TaMoPtNi (space group Pmmm) / DFT-r2SCAN / calculated density 15.08 g cm⁻³ / ⟨d$_{NN}$⟩ 2.708 Å / unit-cell parameter a 3.810 Å / b 3.849 Å / lattice parameter c 3.986 Å / ⟨d⟩ from the Ta site to its 12 NNs 2.745 Å
Sc$_2$PdCu (space group P4/mmm) / optB88-vdW / mean atomic volume 17.6 Å³/atom